First-principles data

[Pb(C3H2O4)2(H2O)]²⁻ in aqueous solution (distorted seesaw, singlet, ligand bound by 3 carboxyl O; ligand, in any protonation state: malonate) was studied in ωB97M-V/SMD//B3LYP-D4 with no outer waters, where its minimum WBI of the Pb–O bonds to the ligand's carboxyl donor atoms equals 0.30, its highest Wiberg bond index for coordination of the ligand's carboxyl oxygen to lead equals 0.34 and its WBI(Pb–OH₂) equals 0.18.